Crystal	System	Method	Remark	Result
vacuum-separated ZrO2 (100) slab containing 8 cation planes and constructed from the non-centrosymmetric orthorhombic structure (space group Pca2_1)	polar direction c, at the film's own equilibrium in-plane lattice, areas of the bulk-truncated cell, no surface passivation	HSE06 on r2SCAN+rVV10 geometries	not checked against measurements; the film left that phase as it relaxed, and what it became depends on the search; the k-mesh can miss a band edge	ionization energy averaged over both surfaces 9.02 eV; χ (mean of both faces) 3.52 eV; calculated bandgap (counting any surface states) 5.50 eV
vacuum-separated HfO2 (101) slab containing 8 cation planes and constructed from the non-centrosymmetric orthorhombic structure (space group Pca2_1)	polar axis c, in-plane lattice relaxed, with areas as cut, with 1 × (OH⁻ added on the positive face and H⁺ added on the negative face) per 36 Å² cell	HSE06 on r2SCAN+rVV10 geometries	this method missed its lab check; sensitive to the arrangement of H; the k-mesh can miss a band edge	depth of the bulk valence band maximum below the vacuum level of the positive polar face 7.01 eV; ionization energy from the bulk VBM at the negative polar surface 6.93 eV
vacuum-separated Hf0.5Zr0.5O2 (111) slab containing 5 cation planes and constructed from the non-centrosymmetric orthorhombic structure (space group Pca2_1)	c as the polar axis, Hf and Zr alternating plane by plane, each face of the 45 Å² slab cell carrying 4 × (NH instead of O)	r2SCAN+rVV10	not checked against measurements; sensitive to the arrangement of H; the k-mesh can miss a band edge	ionization potential E_vac − E_VBM at the positively polarized surface 3.58 eV; ionization energy of the negative polar surface 5.30 eV; electron affinity (positive polarization face) 1.02 eV; electron affinity E_vac − E_C on the side with negative bound polarization charge 2.74 eV; calculated bandgap (counting any surface states) 2.56 eV